{"compound": "Si on C's site near the interface of nitrided SiO2 on the polar faces of 4H-SiC", "system": "0.4 Å into the 4H-SiC from interface 2, the C face, (000-1), of 4H-SiC against nitrided SiO2, at a site bonded to 1 O + 3 Si", "method": "HSE", "remark": "one site in one model; one charge is only metastable; includes a wider rearrangement of the stack; not converged with the cell's size; this method missed its lab check; includes rebonding", "vertical level above valence band of 4H-SiC (charge +2 to +1) [eV]": 1.72, "relaxation energy after the vertical transition (charge +2 to +1) [eV]": 1.90, "mass-weighted displacement ΔQ between the charge states (+2/+1) [amu^½ Å]": 14.4}